First-principles data

a calculation of the electrons' pair interaction (RPA screening on LDA's bands, with Morel-Anderson retardation) gives rock-salt ScSe [Fm-3m] a renormalized Coulomb parameter μ* at a phonon frequency of 25 meV of 0.11.
a calculation of the electrons' pair interaction (RPA screening on LDA's bands, with Morel-Anderson retardation) gives Ba2TlBi2 intermetallic [Immm] a renormalized Coulomb parameter μ* at a phonon frequency of 25 meV of 0.19.
a calculation of the electrons' pair interaction (RPA screening on LDA's bands, with Morel-Anderson retardation) gives Sc3O2S2 [R-3m] a renormalized Coulomb parameter μ* at a phonon frequency of 25 meV of 0.16.
a calculation of the electrons' pair interaction (RPA screening on LDA's bands, with Morel-Anderson retardation) gives Pd3BH [R3c] a renormalized Coulomb parameter μ* at a phonon frequency of 25 meV of 0.07.
a calculation of the electrons' pair interaction (RPA screening on LDA's bands, with Morel-Anderson retardation) gives Sc2HfTi6 intermetallic [P6/mmm] a renormalized Coulomb parameter μ* at a phonon frequency of 25 meV of 0.11.